DFT results

gaseous CoF⁻, quartet, anion of: cobalt monofluoride by ωB97X-D3(BJ) -> zero-point energy 0.031 eV, ω_e 500 cm-1